[HSE06 ΔSCF on r2SCAN geometries] 4H-silicon carbide, P-for-C substitution neighboring a vanadium-for-Si substitution, 4H polytype, charge +2, on the C site with 4 Si at 1.89 Å and the Si site with 4 C at 1.88 to 1.89 Å, atom: P with 3 Si at 2.18 Å and 1 V at 2.34 Å, part of the defect (remark: such values missed their lab check, which had only other elements): P 2p core-level shift with respect to P_Si in the +1 charge state = -2.86 eV
[r2SCAN ΔSCF] zinc-blende indium phosphide (space group F-43m, no. 216), Be-for-In substitution neighboring a P vacancy, charge +2, atom: P with 1 Be at 2.14 Å and 3 In at 2.57 to 2.59 Å, 2.1 Å from the defect (remark: such values missed their lab check, which had only other elements; one k-point can split like atoms by about 0.3 eV): P 2p core-level binding energy shift from the defect-free crystal = 0.36 eV, P 2p initial-state CLS vs. defect-free bulk = 0.27 eV, final-state relaxation contribution to the P 2p BE shift from the perfect-lattice value = 0.09 eV